First-principles data

Calculations on Si0.5Ge0.5/Si0.90625Ge0.09375, coherently strained to (001)-oriented Si0.5Ge0.5 with HSE06 + SOC yield a conduction band discontinuity ΔE_c (positive if higher in Si0.90625Ge0.09375) of -0.368 eV, a valence band discontinuity ΔE_v (positive if higher in Si0.5Ge0.5) of 0.219 eV, a calculated bandgap of Si0.5Ge0.5 of 0.968 eV and a calculated bandgap of Si0.90625Ge0.09375 of 0.819 eV.
With HSE06 + SOC, we obtain for ZnO/Mg0.375Zn0.625O on GaN(0001) a conduction band discontinuity ΔE_c (positive if higher in Mg0.375Zn0.625O) of 0.500 eV, a calculated bandgap of ZnO of 2.46 eV and a calculated bandgap of Mg0.375Zn0.625O of 3.33 eV.
Calculations on LaIn0.75Lu0.25O3/KTa0.75Nb0.25O3, coherently strained to (001)-oriented PrScO3 with a dielectric-dependent hybrid + SOC (remark: this method failed a lab check: barrier for electrons) yield a conduction band discontinuity ΔE_c (positive if higher in KTa0.75Nb0.25O3) of -2.08 eV.
Calculations on Ge/GaAs0.75P0.125Sb0.125, coherently strained to (110)-oriented Ge with HSE06 + SOC (remark: this method failed a lab check: barrier for electrons) yield a conduction band discontinuity ΔE_c (positive if higher in GaAs0.75P0.125Sb0.125) of 0.0519 eV.
With HSE06 + SOC, we obtain for Al0.25Ga0.75Sb/Al0.6875Ga0.3125Sb, coherently strained to (001)-oriented Al0.25Ga0.75Sb a conduction band discontinuity ΔE_c (positive if higher in Al0.6875Ga0.3125Sb) of 0.294 eV, a valence band discontinuity ΔE_v (positive if higher in Al0.25Ga0.75Sb) of 0.192 eV, a calculated bandgap of Al0.25Ga0.75Sb of 0.872 eV and a calculated bandgap of Al0.6875Ga0.3125Sb of 1.36 eV.
Calculations on PbSnO3/PbHfO3, coherently strained to (001)-oriented LaInO3 with a dielectric-dependent hybrid + SOC (remark: this method failed a lab check: barrier for electrons) yield a conduction band discontinuity ΔE_c (positive if higher in PbHfO3) of 0.634 eV.
Calculations on GaAs/In0.125Al0.125Ga0.75As, coherently strained to (001)-oriented GaAs with HSE06 + SOC yield a conduction band discontinuity ΔE_c (positive if higher in In0.125Al0.125Ga0.75As) of -0.0331 eV, a valence band discontinuity ΔE_v (positive if higher in GaAs) of 0.00884 eV, a calculated bandgap of GaAs of 1.30 eV and a calculated bandgap of In0.125Al0.125Ga0.75As of 1.28 eV.
With HSE06 + SOC, we obtain for GaAs0.0625Sb0.9375/In0.625Ga0.375As on InP(001) a conduction band discontinuity ΔE_c (positive if higher in In0.625Ga0.375As) of -0.902 eV, a valence band discontinuity ΔE_v (positive if higher in GaAs0.0625Sb0.9375) of 0.750 eV, a calculated bandgap of GaAs0.0625Sb0.9375 of 0.688 eV and a calculated bandgap of In0.625Ga0.375As of 0.536 eV.
Calculations on GaN/Al0.6875Ga0.3125N, coherently strained to (10−10)-oriented GaN with HSE06 + SOC yield a conduction band discontinuity ΔE_c (positive if higher in Al0.6875Ga0.3125N) of 0.693 eV, a calculated bandgap of GaN of 3.22 eV and a calculated bandgap of Al0.6875Ga0.3125N of 4.28 eV.
Calculations on BaZrO3/Ba0.5Ca0.5Zr0.25Hf0.75O3, coherently strained to (001)-oriented SrZr0.75Sn0.25O3 with a dielectric-dependent hybrid + SOC (remark: this method failed a lab check: barrier for electrons) yield a conduction band discontinuity ΔE_c (positive if higher in Ba0.5Ca0.5Zr0.25Hf0.75O3) of 0.538 eV.
Calculations on Zn0.1875Mg0.8125Se0.625Te0.375/GaSb on GaSb(110) with HSE06 + SOC (remark: this method failed a lab check: barrier for electrons) yield a conduction band discontinuity ΔE_c (positive if higher in GaSb) of -0.252 eV.
With HSE06 + SOC, we obtain for In0.1875Al0.125Ga0.6875As/Al0.1875Ga0.8125As0.8125P0.1875, coherently strained to (001)-oriented GaAs a conduction band discontinuity ΔE_c (positive if higher in Al0.1875Ga0.8125As0.8125P0.1875) of 0.272 eV, a valence band discontinuity ΔE_v (positive if higher in In0.1875Al0.125Ga0.6875As) of 0.182 eV, a calculated bandgap of In0.1875Al0.125Ga0.6875As of 1.23 eV and a calculated bandgap of Al0.1875Ga0.8125As0.8125P0.1875 of 1.68 eV.